{"formula": "V monomer on bare RuAl(110)", "xc": "rev-vdW-DF2", "remark": "functionals disagree on its spin", "nearest-neighbour distance to Ru at the preferred adsorption site [angstrom]": 2.18, "zad − z_top(clean) at the lowest-energy site [angstrom]": 1.57, "Bader charge q in the most favorable site [e]": 0.36, "magnitude of the adatom's Hirshfeld magnetic moment (spin only) at the lowest-energy site [μ_B]": 0.00}
{"formula": "amorphous Ga-Zn-O with Ga:Zn = 1:1", "case": "O atom (bonded to 1 Ga and 2 Zn; 3.26 Å from the defect) at an O vacancy with one H 3.9 Å away (charge -1; as H on metal; the missing O was bonded to 3 Ga; the metals nearest to the vacant site are Ga at 1.3 Å, Ga at 1.5 Å, Zn at 1.8 Å, Zn at 3.2 Å and Zn at 3.3 Å)", "xc": "HSE06 on r2SCAN geometries", "remark": "such values missed their lab check; a learned potential made the glass; metals trap two of the electrons", "oxygen-17 quadrupolar coupling C_Q [MHz]": 5.81}
{"formula": "bilayer model 2 of a-SiO₂ on top of a-InGaZnO₄", "case": "Ga atom (bonded to 5 O at 1.79 to 2.16 Å; 2.7 Å from the defect's centre; 4.7 Å into the amorphous InGaZnO4 from the interface) at an O vacancy with added N (charge +5; 2.8 Å into the amorphous InGaZnO4 from the interface) in a stack", "xc": "HSE06 ΔSCF", "remark": "atoms' shifts narrowly missed their lab check; one small model of the interface; includes a wider rearrangement of the stack; an unsure alignment; atoms move off their sites; the defect has rebonded away from its first site", "Ga 2p binding energy shift relative to the average inside the defect-free amorphous InGaZnO₄ [eV]": 1.08}
{"formula": "amorphous In-Ga-Zn oxide (In:Ga:Zn = 10:1:1)", "case": "O atom (bonded to 3 In; 3.07 Å from the defect) at an O vacancy holding one H (charge -1; as H on metal; the missing O was bonded to 3 In; nearest metals In at 1.8 Å, In at 2.2 Å, In at 2.2 Å, In at 2.9 Å and In at 3.6 Å)", "xc": "LAK on r2SCAN geometries", "remark": "such values missed their lab check; a learned potential made the glass; it may ionize in a larger cell; metals trap two of the electrons, and in HSE06 such forms are almost never as stable as charge +1", "oxygen-17 quadrupolar coupling C_Q [MHz]": 3.50}
{"formula": "zirconium orthosilicate", "sg": "I4₁/amd", "case": "vacancy on the Zr sublattice, μ_tot(q = +1) = 1 μB, μ_tot(q = 0) = 0 μB", "xc": "r²SCAN", "remark": "the spin is unsure; such values missed their lab check", "effective vibrational quantum ħΩ at charge +1 along the generalized coordinate Q between charge states +1 and 0 [meV]": 34, "E_rel (q = 0, from the q = +1 geometry) [eV]": 1.17, "Huang–Rhys factor in charge state 0, starting from the geometry of charge state +1": 21, "effective vibrational quantum ħΩ at charge 0 along the generalized coordinate Q between charge states +1 and 0 [meV]": 50, "emission bandwidth at 0 K for electron capture by a center of charge +1 [eV]": 0.64}
{"formula": "CH₃C(O)O/Rh(100)", "xc": "rev-vdW-DF2", "net atoms-in-molecules (AIM) charge of the adsorbate [e]": -0.50, "Δφ on adsorption at 1.16 nm² per adsorbate [eV]": -0.53, "ω_max of the adsorbate (harmonic) [cm^-1]": 3071}
{"formula": "indium(III) nitride", "case": "Mn-on-In substitution", "xc": "HSE06", "remark": "a further charge may be stable; this method missed its lab check", "highest stable charge state [e]": 2, "q_min (lowest stable charge state) [e]": 0.00}
{"formula": "Si(100)-(2×1), with one OH and one H on each dimer, and every OH on the same side of the row", "case": "surface Si atom (bonded to H and 2 Si, and to P of the adsorbate; 1.5 Å below the adsorbate-free surface's top heavy atom) beside reacted PCl3 (split into Cl2P (on Si) and Cl (on Si)), coverage 0.85 per nm²", "xc": "r2SCAN ΔSCF on r2SCAN+rVV10 geometries", "remark": "its lab check passed, but had no case like this; the surface is metastable, as it has a lower form; other products may be lower", "Si 2p3/2 core-level binding energy (CLBE, from the surface's pre-adsorption vacuum level, aligned to one measured peak) [eV]": 104.06, "binding energy offset of the silicon 2p3/2 photoemission peak from the substrate's own peak [eV]": 0.49, "initial-state component of the Si 2p3/2 binding energy shift with respect to the substrate line [eV]": 0.24, "ΔBE_final(Si 2p3/2) vs. substrate peak [eV]": 0.25}
{"formula": "α-quartz GeO2", "sg": "P3121", "case": "N on O's site next to N on O's site, charge 0", "xc": "r²SCAN", "net Bader charge of one oxygen atom located 6.7 Å from the centre of the defect [e]": -1.26}
{"formula": "wurtzite beryllia", "case": "vacancy on the Be sublattice next to a Mg-on-Be substitution, lowest-energy structure on the migration pathway", "xc": "r²SCAN", "remark": "a rival form or path lies close; not checked against measurements", "algebraically smallest eigenvalue of Pij, the elastic dipole tensor, in the -2 charge state with EF at the valence-band edge (positive if the crystal expands) [eV]": 8.9, "second-largest principal value of the elastic dipole tensor Pij at q = -2 with the Fermi level at the valence band edge (positive sign for expansion) [eV]": 24.2, "maximum principal elastic dipole, charge -2, EF − E_VBM = 0 (positive for expansion) [eV]": 24.4}
{"formula": "beta-Si₃N₄ (101̄0) (clean surface)", "case": "Zn atom (in C2H5Zn; bonded to C, and to 2 N of the surface) of reacted ZnEt2 (split into C2H5Zn (on N) and C2H5 (on Si)), adsorption density 0.76 nm⁻²", "xc": "HSE06 ΔSCF on r2SCAN+rVV10 geometries", "remark": "its lab check passed, but had no case like this; its calibration, in a metal, may not carry over; other products may be lower", "Zn 2p3/2 core-level binding energy (CLBE, from the surface's pre-adsorption vacuum level, aligned to one measured peak) [eV]": 1027.16}
{"formula": "θ-aluminium oxide", "sg": "C2/m", "case": "Mg-on-Al substitution next to a Mg-on-Al substitution, charge +1, spin 3/2, on the Al site with 4 O at a mean 1.77 Å and the Al site with 6 O at a mean 1.93 Å, about C1 symmetry, nucleus: O with 3 Al at 1.78 to 1.96 Å, 4.84 Å from the atom with the most spin", "xc": "HSE06", "principal component of A(¹⁷O) with the smallest absolute value [MHz]": -1.30, "¹⁷O HFC principal value Aii (second largest in magnitude) [MHz]": -1.38, "principal component of A(¹⁷O) with the largest absolute value [MHz]": -42.0, "core contribution to the ¹⁷O Fermi contact term [MHz]": 11.3}
{"formula": "AlI3 adsorbed on Al-terminated Al3Ta(110) precovered with 3.6 N(CH3)2 per nm²", "case": "1.4 nm² cell", "xc": "optB88-vdW//rev-vdW-DF2", "remark": "the same calculation in rev-vdW-DF2 missed its lab check on clean surfaces; the layer rearranges into a higher form than its reference, and a lower one may exist; it may split as it lands", "Ead (negative = bound) [eV]": -1.54, "adsorption energy penalty vs. the clean surface (positive = weaker binding) [eV]": 1.06}
{"formula": "deprotonation of [TiF(H₂O)₅]²⁺ in water to give [TiF(OH)(H₂O)₄]⁺ and H⁺", "xc": "r2SCAN-D4/SMD//B3LYP-D4 with 12 explicit outer waters", "remark": "the same calculation in ωB97M-V/SMD missed its lab check; the method's mean absolute error on like measurements is 2.6 log units", "pKa value at 25 °C": 1.0}
{"formula": "amorphous In-Zn-O with In:Zn = 1:2", "case": "Zn atom (bonded to 5 O; 2.48 Å from the defect) at two interstitial H from a split H2 (charge 0; as one H on metal and a hydroxyl; the metals nearest to either H are Zn at 1.6 Å, Zn at 2.4 Å, Zn at 2.4 Å, Zn at 2.5 Å and In at 2.6 Å)", "xc": "r²SCAN", "remark": "not checked against measurements; a learned potential made the glass; with the core hole its sign may differ", "Zn 1s binding energy shift in the initial-state approximation, relative to the Zn mean in the pristine film [eV]": 0.07, "Zn 1s binding energy shift in the initial-state approximation, relative to the same atom without the defect [eV]": 0.05}
{"formula": "amorphous Al₃O₃N network", "case": "reaction Al-O + H2 → Al-H + H-O of one molecule with one Al-O bond, one typical site, r(Al–O) = 1.76 Å, CN of attacked Al = 2 O + 2 N, CN of leaving O = 3 Al, θ(Al–O–Al) = 93°, 137° from the reacting bond", "xc": "PBE0-D3(BJ) on r2SCAN+rVV10 geometries", "remark": "a learned potential made the glass", "calculated supercell bandgap at the Γ point prior to insertion of the molecule [eV]": 5.47, "calculated supercell band gap at Γ with the unreacted molecule nearby [eV]": 5.57}